{"formula": "NiRu", "sg": "Pmmn, no. 59", "xc": "SOGGA", "cell volume per atom [Å³ per atom]": 11.8}